Calculated properties

gaseous InH3(OMe2), name: (dimethyl ether)trihydridoindium; ωB97M-V//ωB97X-D3(BJ) (remark: DFT may falsely share the charge between the ion's pieces); energy change of the cation on relaxation from the neutral geometry (with rearrangement): -1.32 eV
reaction MoCl₅(g) + 13/8 Si₂H₆(g) → MoSi₂(s) + 5/4 SiCl₄(g) + 39/8 H₂(g); CCSD(T) with measured sublimation enthalpies and rev-vdW-DF2's formation energy of the solid; ΔH_rxn(298 K): -7.19 eV
diamond cubic Si, Pt_Si–Naᵢ complex, total magnetic moment 0 μB for q = +1 and 1 μB for q = 0; DD-r²SCAN (remark: the spin is unsure; such values missed their lab check); E_rel (q = +1, from the q = 0 geometry): 0.14 eV; electron–phonon coupling strength (Huang–Rhys factor) in charge state +1, from the geometry of charge state 0: 7.4; 1D effective phonon energy ħΩ, charge +1, +1/0 CCD: 20 meV; E_rel (q = 0, from the q = +1 geometry): 0.14 eV; electron–phonon coupling strength (Huang–Rhys factor) in charge state 0, from the geometry of charge state +1: 10; 1D effective phonon energy ħΩ, charge 0, +1/0 CCD: 13 meV
Ta₂N [P3̄m1], random distribution of Cu on the Ta sublattice, c = 3.0/100 per lattice site, or 5% relative to Ta sites only; LDA on PBEsol geometries; N(EF): 0.39 states/(eV atom)
polar orthorhombic (Pca21) HfO2 with Sr on 6.25% of the cation sites and compensating vacancies on 3.12% of the O sites, (111) film at -2% biaxial strain, one quasi-random Hf30Sr2O62 cell, single domain, axis 1 the long one and 3 along the polarization as counted from fluorite; r²SCAN (remark: not checked against measurements); piezoelectric stress constant e33: -1.41 C/m2; piezoelectric stress constant e31: -0.95 C/m2; piezoelectric stress constant e32: -1.66 C/m2; piezoelectric stress constant e15: -0.16 C/m2; piezoelectric stress constant e24: 0.56 C/m2
β-Si₃N₄, Mg_Si–O_N complex, lowest-energy structure taken separately for each charge; HSE (remark: the supercell may bias an open shell's anisotropy; not checked against measurements); minimum principal component of the elastic dipole tensor for q = 0 (positive = expansive): 10.4 eV; intermediate principal elastic dipole component, charge 0 (sign convention: positive = expansive): 12.4 eV; maximum eigenvalue of the elastic dipole tensor Pij for q = 0 (positive = expansive): 14.9 eV
the reaction MoOBr* → MoBr* + O* on Mo(110); r²SCAN+rVV10//rev-vdW-DF2 (remark: the same calculation in rev-vdW-DF2 missed its lab check; further bonds break past the saddle); Ea from the adsorbed reactant: 0.33 eV
the transition state in the aqueous cleavage of the Al-N bond of Al(OH)2(H2O)-NHAl(OH)2(H2O) (a cluster model of AlN) by water, 3 further explicit waters, in pure water, hydrolysis; at this point: Al-N breaks; ωB97M-V/SMD//B3LYP-D4; Wiberg bond index (WBI) for the Al-N bond to the departing group: 0.09; intrinsic atomic orbital (IAO) charge on the Al center: 1.52 e; IAO partial charge of the leaving nitrogen atom: -1.08 e
a shorted capacitor of wurtzite AlN (0001) between Ni(110) electrodes, 8 cation planes thick, fcc Ni strained to fit the film, abrupt single-domain model; r²SCAN+rVV10 (remark: not checked against measurements); out-of-plane polarization ratio P_mid-film/P_bulk: 99 %
gas-phase dissociative electron attachment e⁻ + Ga(hfac) → Ga + hfac⁻, hfac: hexafluoroacetylacetonato; B2GP-PLYP-D3(BJ)//ωB97X-D3(BJ) (remark: not checked against measurements); 0 K thermochemical threshold energy: 0.66 eV
amorphous InGaZnO₄ (a-InGaZnO₄), O atom (bonded to 2 In and 2 Ga; 2.96 Å from the defect) at an O vacancy (charge 0; the missing O was bonded to 1 In, 1 Ga and 1 Zn; nearest metals Ga at 1.8 Å, In at 2.1 Å, Zn at 2.4 Å, Ga at 2.8 Å and Ga at 3.2 Å); r²SCAN (remark: such values missed their lab check; a learned potential made the glass; it may ionize in a larger cell); oxygen-17 quadrupolar coupling C_Q: 2.20 MHz; quadrupole asymmetry parameter η: 0.37
amorphous In-Ga-Zn oxide (In:Ga:Zn = 1:1:4), In atom (bonded to 5 O; 2.48 Å from the defect) at an O vacancy holding two H (charge 0; as two H on metals; the missing O was bonded to 4 Zn; nearest metals Zn at 1.9 Å, Zn at 2.0 Å, Zn at 2.1 Å, Zn at 2.1 Å and Zn at 3.7 Å); r²SCAN (remark: such values missed their lab check, which had only other elements; a learned potential made the glass; includes a lasting rearrangement of the glass); QCC C_Q for In-115: 188 MHz; quadrupole asymmetry parameter η: 0.62
amorphous Al₂O₃ surface with an OH density of 7.2 nm⁻², reaction O-H* + SiMe3(NEt2) → O-SiMe3* + HNEt2 (SiMe3(NEt2) = (diethylamino)trimethylsilane), 1.11 nm² surface unit cell; rev-vdW-DF2//r²SCAN+rVV10 (remark: not checked against measurements; one patch of a glass that a learned potential made; the slab has a lower form); reaction energy from the separated reactants to the adsorbed products: -1.35 eV; reaction energy from the separated reactants to the separated products: -1.00 eV; byproduct desorption energy, E_des: 0.35 eV
Si(001)–Si₄O₅N₂ interface, Si atom (bonded to 2 O at 1.62 to 1.64 Å, 1 N at 1.72 Å and 1 Si at 2.32 Å; 0.9 Å into the amorphous Si4O5N2 from the interface) in a stack; PBEsol ΔSCF on HSE06 geometries (remark: atoms' shifts narrowly missed their lab check; one small model of the interface; the frozen core made Si's shifts 12% too large in test molecules; includes this model's interface dipole); Si 2p binding energy shift relative to the average inside the Si layer: 1.73 eV; initial-state Si 2p core-level shift with respect to the average line position in the Si interior: 0.56 eV; final-state screening component of the Si 2p XPS shift from the mean line in the bulk-like region of the Si: 1.17 eV
monoclinic ZrO2 [P21/c], Ag migration by the interstitial mechanism, path: the lowest for long-range travel, charge +1; r²SCAN (remark: a rival form or path lies close; not checked against measurements); lowest eigenvalue of the saddle-point elastic dipole tensor relative to the orientation-averaged ground state (positive for lattice expansion): 0.7 eV; intermediate principal value of the saddle-point elastic dipole tensor relative to the orientation-averaged ground state (positive = expansive): 9.7 eV; largest eigenvalue of ΔPij = Pij(saddle) − ⟨Pij(ground state)⟩ averaged over orientations (positive for lattice expansion): 15.3 eV
C [Fd3̄m], shear displacement of 1/2[11̄0] across the (111) slip plane, cut between bilayers, i.e. shuffle set; r²SCAN (remark: not checked against measurements); unstable stacking energy, atoms relaxed only perpendicular to the fault plane: 9131 mJ/m²; u_max/u_slip on the γ-line, with relaxation only perpendicular to the slip plane: 0.5; maximum restoring stress, relaxation along the plane normal only: 134.45 GPa
W [Im3̄m], S bound to a monovacancy, S coordinated by 9 W; PBEsol on rescaled r²SCAN geometries (remark: not checked against measurements); Eb of interstitial S to the vacancy (no ZPE, Eb > 0 for attraction): 7.04 eV; trapping energy of interstitial sulfur at the vacancy (positive if trapping is favourable, including r2SCAN zero-point energy): 7.09 eV
surface reaction CH₂C(CH)CH₂* + O* ⟶ CH₂C(C)CH₂* + OH* on the Ru(101̄1) slab; rev-vdW-DF2 (remark: this method missed its lab check); ETS − EIS, with the reactants adsorbed separately as the initial state: 1.21 eV
amorphous SiO₂ (1.4 free OH per nm²), ligand transfer O* + Hhfac → O-H* + hfac*, which hands hfac to a top Si atom (originally bonded to 4 O), surface unit cell of 1.45 nm²; HSE06-D3(BJ)//r²SCAN+rVV10 (remark: not checked against measurements; a higher saddle may lie on the way; one patch of a glass that a learned potential made; other bonds change too; the barrier may be largely the molecule's release from another site; the site is in a strained three-membered ring; the surface is metastable, as it has a lower form); backward reaction barrier: 1.51 eV
amorphous In-Ga-Zn-O (In:Ga:Zn = 1:3:2), Zn atom (neighbours O at 1.90, 1.91, 2.05 and 2.11 Å; nearest metal Ga at 2.69 Å; 1.44 Å from the defect) at an O vacancy (charge +1; the missing O was bonded to 2 Ga and 2 Zn; nearest metals Zn at 1.4 Å, Ga at 1.8 Å, Zn at 2.3 Å, Ga at 2.3 Å and Ga at 3.4 Å); LAK on r²SCAN geometries (remark: not checked against measurements; a learned potential made the glass; the isotropic part lacks core polarization; this form is never the stable one in HSE06); a_iso(⁶⁷Zn): 47.4 MHz; ⁶⁷Zn hyperfine coupling Axx (smallest-magnitude principal value): 37.0 MHz; ⁶⁷Zn HFC tensor principal value of intermediate magnitude: 41.2 MHz; principal value of A(⁶⁷Zn) with the largest magnitude: 64.0 MHz
Ge(100)-(2×1) with one OH and one H per dimer, all OH on the same side of the dimer row, reaction O-H* + AlCl3 → O-AlCl2* + HCl (first ligand exchange), surface cell area 1.28 nm²; r²SCAN+rVV10; ZPE correction to the activation barrier, relative to the adsorbed state: -0.12 eV; zero-point vibrational contribution to the energy of the activated complex, relative to the separated reactants: -0.06 eV; change in zero-point energy on adsorption, before reaction: 0.06 eV; difference in zero-point energy between the separated products and the separated reactants (products minus reactants): -0.07 eV
hafnon (HfSiO₄), V_Si defect, total magnetic moment 2 μB for q = 0 and 1 μB for q = -1; DD-r²SCAN (remark: the same atoms are lower as another defect; such values missed their lab check); free-to-bound emission linewidth at 0 K (electron capture in charge state 0): 0.64 eV; photoluminescence linewidth at 0 K for recombination of a valence-band hole with the defect in charge state -1: 0.56 eV
non-crystalline In-Zn oxide of metal composition In:Zn = 2:1, O atom (bonded to 3 In and 1 Zn; 2.98 Å from the defect) at an O vacancy (charge +2; the missing O was bonded to 3 In and 1 Zn; nearest metals Zn at 1.9 Å, In at 2.3 Å, In at 2.6 Å, In at 2.7 Å and In at 3.2 Å); r²SCAN (remark: such values missed their lab check; a learned potential made the glass); oxygen-17 quadrupolar coupling C_Q: 2.55 MHz; quadrupole asymmetry parameter η: 0.81
one added water molecule (whole or as two hydroxyls) in amorphous Ga-Zn oxide (Ga:Zn = 1:2), at a site beside a void where it rests at charge 0 as two hydroxyls, with O bonded to Ga at 1.87 Å, Zn at 1.98 Å, and O bonded to Zn at 1.95 Å, Zn at 2.03 Å, Zn at 2.05 Å; HSE06 (relaxed in HSE06) (remark: a learned potential made the glass; not checked against measurements, and a related check on crystals missed; one site in one model; includes a lasting rearrangement of the glass); reaction energy for dissociation of the molecule into two hydroxyls: -0.72 eV
Ti5Si3 [P63/mcm], W on Si's site; optB86b-vdW on r²SCAN geometries (remark: not checked against measurements); E_sol(W), μ_W = E_bulk(W), μ_Si = E_bulk(Si): 3.25 eV
amorphous HfO₂ surface with an OH density of 6.7 nm⁻², reaction C3H9OSi* + H* → C3H10OSi at a full inhibitor layer of (diethylamino)trimethylsilane (bound by SiMe3(NEt2) + H* → SiC3H9* + C4H11N; 2.5 per nm²), 1.19 nm² surface unit cell; optB88-vdW//r²SCAN+rVV10 (remark: r2SCAN+rVV10 missed its lab check on layers' densities and losses; one patch of a glass that a learned potential made); barrier height: 1.19 eV; energy of reaction to the adsorbed products: 1.02 eV; reaction energy to the separated products: 2.05 eV; byproduct desorption energy, E_des: 1.04 eV
iridium (111) surface with adsorbed CH₃, 1.03 nm² surface supercell; r²SCAN+rVV10//rev-vdW-DF2; average adsorption energy per adsorbate at a coverage of 1.0 nm⁻² (negative if bound): -2.16 eV; average adsorption energy per adsorbate at a coverage of 3.9 nm⁻² (negative if bound): -2.14 eV; average adsorption energy per adsorbate at a coverage of 5.8 nm⁻² (negative if bound): -2.12 eV; average adsorption energy per adsorbate at a coverage of 7.8 nm⁻² (negative if bound): -2.08 eV; average adsorption energy per adsorbate at a coverage of 8.7 nm⁻² (negative if bound): -1.98 eV; average adsorption energy per adsorbate at a coverage of 9.7 nm⁻² (negative if bound): -1.87 eV
substitutional Cl at the O site in a-InGaZnO with In:Ga:Zn = 4:1:1, parent site O, CN = 4: Zn 2.02 Å, In 2.16 Å, In 2.16 Å, In 2.39 Å, Fermi level: CBM, references: ½Cl₂, ½O₂; r²SCAN (remark: a learned potential made the glass; not checked against measurements; one site in one model); E_f (q = +1): 0.90 eV
gas-phase reaction Pt(CO)3(NH3) → Pt(CO)2(NH3) + CO; ωB97M(2)//PBE0-D3(BJ) (remark: not checked against measurements); enthalpy of bond dissociation at 298 K: 63.7 kJ/mol
non-crystalline In-Zn oxide of metal composition In:Zn = 1:5, O atom (bonded to 2 In and 2 Zn at 1.96 to 2.18 Å), pristine structure from quench run 1; r²SCAN with semicore states (remark: such values missed their lab check; a learned potential made the glass); oxygen-17 quadrupolar coupling C_Q: 1.61 MHz
gaseous triethylborane (BEt3), C atom (bonded to 3 H and C; one of 3 alike), isolated molecule; HSE06 ΔSCF on r²SCAN+rVV10 geometries; C 1s XPS binding energy on the vacuum scale with single-line experimental calibration: 290.34 eV; C 1s core-level shift with respect to C bound to 4 H atoms in gaseous CH₄: -0.50 eV
single Pt_ad on clean NiSi(010) (standard Pnma setting, b shorter than a and c); transition-state theory on rev-vdW-DF2 with r²SCAN+rVV10's prefactor (remark: the same calculation in r2SCAN+rVV10 missed its lab check on barriers; probably depends on the cell's size; the thin slab distorts; the surface is metastable, as it has a lower form); rate constant k_hop(25 °C) per path, second easiest direction: 9.5e-25 s⁻¹; rate constant k_hop(100 °C) per path, second easiest direction: 2.2e-17 s⁻¹; rate constant k_hop(250 °C) per path, second easiest direction: 5.4e-09 s⁻¹; rate constant k_hop(400 °C) per path, second easiest direction: 0.00024 s⁻¹